Simulation summary

At the OFR2 level, AlRhRuTi in P4mm, tetragonal shows a volume of 13.8 Å³/atom.
According to HSE06, Mn2CdZnO4 in I-42m (remark: not the ground state) has a volume of 13.7 Å³/atom.
According to Stillinger-Weber (force field), S4SeZn5 in R3m, rhombohedral (remark: without LO-TO splitting) has a highest zone-center phonon of 467 cm-1.
According to PBEsol, PdPtSr2 in R3m, rhombohedral (in the unit cell of Sr2PdCu) has a density of states within about 0.2 eV of the Fermi level of 0.637 states/eV per atom and a mean Fermi velocity of 2.682 10⁵ m/s.
According to HSE06, S2TaTe2W in P3m1, trigonal has a density of states within about 0.2 eV of the Fermi level of 0.433 states/eV per atom.
At the HISS+SOC level, AlIn2N5Sc2 in Imm2, orthorhombic shows a computed band gap of 3.38 eV.
At the HSE06 level, CdSn2As2 in R-3m (+3% shear strain between [11-20] and [1-100]) shows a computed band gap of 0.00 eV.
At the r2SCAN+D3(BJ) level, S2Te in R-3m, rhombohedral (remark: doubtful: two programs disagree under rev-vdW-DF2) shows an energy relative to the C2 structure of 45.57 meV/atom.